Calculated properties

Formula; Space group; Theory; Volume [Å³ per atom]
MoPt; Pmma; AM05; 15
Hf4S5Se3; Pm; rVV10; 24